Calculated properties

DFT (PBEsol) predicts that ordered LiCl₀.₅Br₀.₅ (R-3m, No. 166) has a Voigt–Reuss–Hill shear modulus of 22.67 GPa, a Young's modulus (Voigt–Reuss–Hill average) of 54.78 GPa, an elastic modulus C11 of 61.20 GPa, an elastic modulus C12 of 16.53 GPa and an elastic modulus C13 of 16.92 GPa.
SevenNet-l3i5 (machine-learned potential) predicts that RuCoNiGe6 (P3m1) has a Voigt–Reuss–Hill shear modulus of 8.82 GPa, a Young's modulus (Voigt–Reuss–Hill average) of 25.84 GPa, an elastic modulus C11 of 130.4 GPa, an elastic modulus C12 of 112.9 GPa, an elastic modulus C13 of 110.8 GPa and an elastic modulus C33 of 150.2 GPa.
DFT (r2SCAN) gives calcium digermanide (P6₃mc, No. 186) a Voigt–Reuss–Hill shear modulus of 39.17 GPa, a Young's modulus (Voigt–Reuss–Hill average) of 95.23 GPa, a total-energy difference E − E_R-3m of 0.11 meV/atom, a VRH Poisson's ratio of 0.216, an isotropic aggregate VP of 4.973 km/s and a polycrystalline transverse sound velocity of 2.994 km/s.
PET-OMat-S (machine-learned potential) gives KFeHf2O6 (Pmmm) a Voigt–Reuss–Hill shear modulus of 55.66 GPa, a Young's modulus (Voigt–Reuss–Hill average) of 147.7 GPa, a VRH Poisson's ratio of 0.326, an isotropic aggregate VP of 5.870 km/s, a polycrystalline transverse sound velocity of 2.981 km/s and a θD from elastic constants of 407.7 K.
MACE-MPA-0 (machine-learned potential) gives HfMg₄O₈Si (C2/m, No. 12) a Voigt–Reuss–Hill shear modulus of 75.60 GPa, a Young's modulus (Voigt–Reuss–Hill average) of 193.4 GPa, a VRH Poisson's ratio of 0.279, an isotropic aggregate VP of 7.289 km/s, a polycrystalline transverse sound velocity of 4.035 km/s and a θD from elastic constants of 601.2 K.
PET-OMat-S (machine-learned potential) predicts that CoFeNiPt (Pm, No. 6) has a Voigt–Reuss–Hill shear modulus of 65.39 GPa, a Young's modulus (Voigt–Reuss–Hill average) of 174.0 GPa, a VRH Poisson's ratio of 0.330, an isotropic aggregate VP of 4.576 km/s, a polycrystalline transverse sound velocity of 2.303 km/s and a θD from elastic constants of 332.1 K.
PET-OMat-S (machine-learned potential) predicts that H₄NbSn (R-3m, No. 166) has a Voigt–Reuss–Hill shear modulus of 18.31 GPa, a Young's modulus (Voigt–Reuss–Hill average) of 51.46 GPa, an elastic modulus C11 of 186.0 GPa, an elastic modulus C12 of 92.71 GPa, an elastic modulus C13 of 35.84 GPa and an elastic modulus C33 of 138.4 GPa.
SevenNet-l3i5 (machine-learned potential) predicts that Ba₂Br₂CsP (P-6m2, No. 187) has a Voigt–Reuss–Hill shear modulus of 10.14 GPa, a Young's modulus (Voigt–Reuss–Hill average) of 26.26 GPa, an elastic modulus C11 of 30.23 GPa, an elastic modulus C12 of 13.04 GPa, an elastic modulus C13 of 14.14 GPa and an elastic modulus C33 of 55.70 GPa.
DFT (r2SCAN) gives CuAu-ordered Ga2PAs (P-4m2) a Voigt–Reuss–Hill shear modulus of 56.60 GPa, a Young's modulus (Voigt–Reuss–Hill average) of 138.7 GPa, an elastic modulus C11 of 177.6 GPa, an elastic modulus C12 of 27.70 GPa and an elastic modulus C13 of 55.48 GPa.
MACE-MPA-0 (machine-learned potential) gives FeRu (P4/nmm, No. 129) a Voigt–Reuss–Hill shear modulus of 123.8 GPa, a Young's modulus (Voigt–Reuss–Hill average) of 311.5 GPa, an elastic modulus C11 of 381.9 GPa, an elastic modulus C12 of 81.09 GPa, an elastic modulus C13 of 179.9 GPa and an elastic modulus C33 of 286.6 GPa.
PET-MAD-S 1.6 (machine-learned potential) gives Cl₆CsRbS (P4₂/mmc, No. 131) a Voigt–Reuss–Hill shear modulus of 7.95 GPa, a Young's modulus (Voigt–Reuss–Hill average) of 19.74 GPa, a Γ-point frequency of the computational cell's topmost phonon branch of 361.1 cm^-1, a configurational energy (F-43m ordering taken as zero) of -0.736 meV/atom, a VRH Poisson's ratio of 0.242 and an isotropic aggregate VP of 2.806 km/s.
MACE-MPA-0 (machine-learned potential) predicts that Ge₅Si₉ (R3m, No. 160) has a Voigt–Reuss–Hill shear modulus of 45.80 GPa, a Young's modulus (Voigt–Reuss–Hill average) of 115.3 GPa, an elastic modulus C11 of 150.0 GPa, an elastic modulus C12 of 50.42 GPa, an elastic modulus C13 of 39.23 GPa and an elastic modulus C33 of 159.8 GPa.
MACE-MPA-0 (machine-learned potential) predicts that Al3NPAs (Cm) has a Voigt–Reuss–Hill shear modulus of 36.29 GPa, a Young's modulus (Voigt–Reuss–Hill average) of 96.50 GPa, a VRH Poisson's ratio of 0.330, a Vickers hardness (empirical model) of 5.479 GPa, an isotropic aggregate VP of 6.688 km/s and a polycrystalline transverse sound velocity of 3.371 km/s.
PET-OMat-S (machine-learned potential) predicts that Ga2AlAs2Sb (P3m1) has a Voigt–Reuss–Hill shear modulus of 33.67 GPa, a Young's modulus (Voigt–Reuss–Hill average) of 83.85 GPa, an elastic modulus C11 of 104.7 GPa, an elastic modulus C12 of 32.17 GPa, an elastic modulus C13 of 26.15 GPa and an elastic modulus C33 of 115.3 GPa.
MACE-MPA-0 (machine-learned potential) predicts that zinc metatitanate (Pm-3m, No. 221) (under an applied pressure of 3 GPa) has a Voigt–Reuss–Hill shear modulus of 49.73 GPa, a Young's modulus (Voigt–Reuss–Hill average) of 137.5 GPa, an elastic modulus C11 of 337.6 GPa, an elastic modulus C12 of 122.8 GPa and an elastic modulus C44 of 27.98 GPa.
PET-OMat-S (machine-learned potential) predicts that B₂CoPt (I-4m2, No. 119) has a Voigt–Reuss–Hill shear modulus of 41.52 GPa, a Young's modulus (Voigt–Reuss–Hill average) of 118.7 GPa, an elastic modulus C11 of 369.7 GPa, an elastic modulus C12 of 185.8 GPa, an elastic modulus C13 of 263.2 GPa and an elastic modulus C33 of 391.7 GPa.
GFN1-xTB (tight binding) gives rock-salt indium(III) phosphide a Voigt–Reuss–Hill shear modulus of 50.52 GPa, a Young's modulus (Voigt–Reuss–Hill average) of 129.8 GPa and a total energy per atom referenced to the zinc-blende (B3) structure of -5.34 meV/atom. Experiment gives InP (F-43m) a shear modulus of 33 GPa and a Young's modulus of 86 GPa.
PET-MAD-S 1.6+D3(BJ) (machine-learned potential) predicts that Sb2SSeI2 (Pmn21) has a Voigt–Reuss–Hill shear modulus of 11.08 GPa, a Young's modulus (Voigt–Reuss–Hill average) of 28.17 GPa and a VRH Poisson's ratio of 0.271.
PET-MAD-S 1.6 (machine-learned potential) predicts that AgLuSSe (I4₁md, No. 109) has a Voigt–Reuss–Hill shear modulus of 29.04 GPa, a Young's modulus (Voigt–Reuss–Hill average) of 77.24 GPa, an elastic modulus C11 of 158.4 GPa, an elastic modulus C12 of 47.27 GPa, an elastic modulus C13 of 48.89 GPa and an elastic modulus C33 of 93.56 GPa.
PET-OMat-S (machine-learned potential) gives ordered Cd₀.₅Zn₀.₅S (P3m1, No. 156) a Voigt–Reuss–Hill shear modulus of 23.30 GPa, a Young's modulus (Voigt–Reuss–Hill average) of 61.75 GPa, an elastic modulus C11 of 87.95 GPa, an elastic modulus C12 of 44.25 GPa, an elastic modulus C13 of 38.92 GPa and an elastic modulus C33 of 111.4 GPa.
PET-OMat-S (machine-learned potential) predicts that Mg3FeTe4 (P-4m2) has a Voigt–Reuss–Hill shear modulus of 13.31 GPa, a Young's modulus (Voigt–Reuss–Hill average) of 35.70 GPa, a Γ-point frequency of the computational cell's topmost phonon branch of 281.4 cm^-1, a VRH Poisson's ratio of 0.341, an isotropic aggregate VP of 3.708 km/s and a polycrystalline transverse sound velocity of 1.823 km/s.
EAM (force field) gives L12 Pt₃Ti (Pm-3m, No. 221) a Voigt–Reuss–Hill shear modulus of 47.56 GPa, a Young's modulus (Voigt–Reuss–Hill average) of 133.1 GPa, an elastic modulus C11 of 261.2 GPa, an elastic modulus C12 of 199.1 GPa, an elastic modulus C44 of 63.32 GPa and a VRH Poisson's ratio of 0.399.
SevenNet-l3i5 (machine-learned potential) gives Co₃Fe₄ (R3, No. 146) a Voigt–Reuss–Hill shear modulus of 65.10 GPa, a Young's modulus (Voigt–Reuss–Hill average) of 180.2 GPa, an elastic modulus C11 of 390.7 GPa, an elastic modulus C12 of 210.4 GPa, an elastic modulus C13 of 174.6 GPa and an elastic modulus C33 of 436.4 GPa.
DFT (PBEsol) predicts that Li₃Zn (Fm-3m, No. 225) (remark: doubtful) has a Voigt–Reuss–Hill shear modulus of 9.63 GPa, a Young's modulus (Voigt–Reuss–Hill average) of 25.93 GPa, an elastic modulus C11 of 31.18 GPa, an elastic modulus C12 of 26.64 GPa, an elastic modulus C44 of 22.38 GPa and a VRH Poisson's ratio of 0.346.